Computed values

[r2SCAN+rVV10] H3TeSBr3 [P1]: average H Bader charge = 0.16 e, average Te Bader charge = 0.73 e, average S Bader charge = 0.13 e, average Br Bader charge = -0.45 e
[r2SCAN+rVV10] rhombohedral BaSrIn2Cl6 [R3]: average Bader volume of Ba = 28.1 Å3, average Bader volume of Sr = 19.8 Å3, average Bader volume of In = 32.0 Å3, average Bader volume of Cl = 33.1 Å3
[r2SCAN] rhombohedral RaPuF6 [R-3m]: Pu local moment = 3.51 μB
[r2SCAN] hexagonal Mn5Si3 [P63/mcm]: Js = 1.62 T, spin polarization at the Fermi level = -8 %
[r2SCAN+rVV10] triclinic C14H12CoN8 [P-1]: E_form = 0.1 eV/atom
[r2SCAN+U] Fe2InO4 [C2/m]: density of states at the Fermi energy = 0.13 per eV per atom
[HSE06] Na2WO2F4 [Pbcn]: calculated direct gap Eg^dir = 5.93 eV, calculated Eg^SOC = 5.76 eV, calculated Eg^dir (with SOC) = 5.84 eV
[HSE06] tetragonal Ra4AmO5 [I4]: calculated energy gap = 0.6 eV